Simulation summary

Formula	Symmetry	System	Method	Remark	Result
LiF (100)	-	ligand transfer F* + BCl3 → Cl* + BFCl2, which hands Cl to a top Li atom (originally bonded to 5 F), 1.18 nm² surface cell	ωB97M-V//r2SCAN+rVV10	not checked against measurements	pre-reaction adsorption energy, negative for a bound state -0.82 eV; overall reaction energy, separated reactants to separated products -0.36 eV; reaction energy to the adsorbed products, referenced to the separated reactants, excluding desorption -0.66 eV; E_des(product) 0.30 eV
Si	-	substitutional Se complexed with substitutional In, charge 0, spin 1/2, about C3v symmetry, nucleus: Se with 3 Si at 2.48 Å and 1 In at 2.74 Å, part of the defect, 2.48 Å from the atom with the most spin	HSE	probably depends on the cell's size; the isotropic part lacks core polarization; in a test radical the isotropic part was over 25% off the all-electron value	smallest-magnitude principal value of the ⁷⁷Se hyperfine tensor 1337 MHz; intermediate-magnitude principal value of the ⁷⁷Se hyperfine tensor 1337 MHz; largest-magnitude principal value of the ⁷⁷Se hyperfine tensor 1384 MHz
AlN	-	Al vacancy defect complexed with a substitutional Be impurity at the Al site, energetically preferred configuration in each charge state	r²SCAN	the spin is unsure; the pair may not be bound; not checked against measurements	relaxation volume for q = -2, E_F at the VBM 0.6 Å3; relaxation volume in charge state -2 with the Fermi level at the conduction band minimum -12.9 Å3; dΔE_f/dε for (001) in-plane biaxial strain (positive in tension), q = -2, ε_F = 0 at the VBM -225 meV/%; minimum ∂E_form/∂ε over orientations, uniaxial tension along [100] with lateral relaxation, charge state -2, Fermi level at E_v -96 meV/%; formation energy change per unit tensile strain under [100] uniaxial stress, highest value over orientations, q = -2, E_F at the valence band maximum -70 meV/%
SiO2 on the (0001) and (000-1) surfaces of 4H-SiC	-	Si atom (bonded to 4 C at 1.86 to 1.89 Å; 2.5 Å from the defect's centre; 1.4 Å into the 4H-SiC from the interface at the C face (000-1) of 4H-SiC) at a C dangling bond (backed by three Si) with added NH2 (charge 0; 0.6 Å into the amorphous SiO2 from the interface at the C face (000-1) of 4H-SiC) in a stack	r2SCAN ΔSCF on HSE06 geometries	atoms' shifts narrowly missed their lab check; one small model of the interface; the frozen core made Si's shifts 12% too large in test molecules	Si 2p XPS peak shift toward higher binding energy relative to the mean line inside defect-free 4H-SiC -0.20 eV
TiO2:Pb,F (rutile, 1 Pb_Ti + 2 F_O in 16 f.u.)	-	space group C2, lowest-energy configuration sampled, fully relaxed at zero pressure, a ≤ b in the parent rutile frame	GGA-PBEsol	the same calculation in r2SCAN+rVV10 missed its lab check; the rutile cell can't hold a distortion that may lower it; the cell is polar, so this may be a frozen ferroelectric's response; the gap is narrow, which makes responses unsure; undoped rutile TiO2 comes out much too soft	proportion of the ionic dielectric response along a arising from the soft phonon 0.34; proportion of the ionic dielectric response along b arising from the soft phonon 0.34; fraction of the c-axis ionic permittivity due to the soft mode 0.19
SiO2 on Si0.75Ge0.25(001) strained to Si	-	Si dangling bond (backed by two Si and one Ge, a model of the Pb1 centre) with added H near the interface, 1.0 Å into the Si0.75Ge0.25 from interface 1	HISS	one site in one model; shallow levels aren't counted; a lower structure may be missing	sole stable charge state within the Si0.75Ge0.25 band gap 0.00 e
a free-standing (010) film of 6 cation layers cut from antipolar orthorhombic (Pbca) Hf0.5Zr0.5O2	-	indexed on a 10.0 × 5.2 × 5.1 Å cell, Hf and Zr in alternate planes, with 2 × (O replaced by 2 F) on each face per 51 Å² cell	one-shot HSE06 on r2SCAN+rVV10 orbitals and geometries	not checked against measurements; the k-mesh can miss a band edge	electron affinity from the bulk band edge for the surface with the higher vacuum level 3.46 eV; χ (bulk CBM, lower-E_vac side) 3.29 eV
bulk BP (F-43m) in which Se substitutes for 6.25% of the P (N_Se = 2.7×10²¹ cm⁻³)	-	neutral dopants arranged periodically, fixed undoped r2SCAN cell, without spin-orbit interaction	r²SCAN	not checked against measurements	E_F relative to the CB edge 0.449 eV
(100)-(2×1) Si0.5Ge0.5 with one Cl on each dimer atom	-	etch step (*Si)SiCl3 + H(g) → *Si• + SiHCl3(g) (H• breaking the last Si-Si back bond; once the site has reacted with 2 Cl2), Si site starting with three Si–Cl bonds (2.05, 2.06, 2.06 Å) and one Si–Si bond (2.46 Å), 1.22 nm² periodic cell	HSE06-D3(BJ)//r2SCAN+rVV10 with a CCSD(T) cluster correction	this method missed its lab check on barriers; includes the strain of a crowded layer; one random arrangement of the alloy; semilocal DFT tends to lower or remove radicals' barriers; the saddle covers only part of the step	activation barrier relative to the adsorbed state 0.50 eV; saddle-point energy relative to the separated reactants 0.49 eV
the reaction RhCl(CO)2* → RhCl(CO)* + CO* on Rh(211) precovered with 3.7 Si per nm²	-	1.07 nm² cell	harmonic transition-state theory on rev-vdW-DF2	this method missed its lab check on clean surfaces' barriers; a bond is so stretched that an adsorbate may be little more than its pieces; a ligand is bound by another atom than usual; an adsorbed state may be short-lived; it may split as it lands; may be too fast, as any rise to the separated fragments isn't counted	log10 of the forward rate constant in s⁻¹ at 200 °C 12.2; log10 of the forward rate constant in s⁻¹ at 300 °C 12.2; log10 of the forward rate constant in s⁻¹ at 400 °C 12.3
tetragonal Ti2CN	I4_1/amd	vacancy-mediated migration of Os, atomically ordered alloy, impurity substituting for titanium and paired with a vacant titanium site	PBEsol on r2SCAN geometries	the same calculation in r2SCAN missed its lab check; diffusion in real samples may be far faster	diffusion activation energy at the equilibrium vacancy concentration, bulk Ti reference 9.97 eV
amorphous GaZnO_x (Ga/Zn = 5/1)	-	O atom (bonded to 2 Ga and 1 Zn; 3.97 Å from the defect) at an O vacancy with one H 2.9 Å away (charge -1; as H on metal; the missing O was bonded to 3 Ga; the metals nearest to the vacant site are Ga at 1.6 Å, Ga at 1.6 Å, Ga at 2.1 Å, Ga at 3.4 Å and Ga at 3.4 Å)	LAK on r2SCAN geometries	such values missed their lab check; a learned potential made the glass; metals trap two of the electrons	¹⁷O QCC (C_Q) 3.63 MHz